| compound | space group | case | method | remark | volume [Å³ per atom] |
|---|---|---|---|---|---|
| C2ZnN2 | I-42d | - | rVV10 | doubtful: it relaxed to a cell whose proportions differ from the given one's by over 8% | 19.2 |
| Au3In2 | P-3m1 | -0.8% biaxial strain in the (10-10) plane | MACE-MPA-0 (machine-learned potential) | - | 22.1 |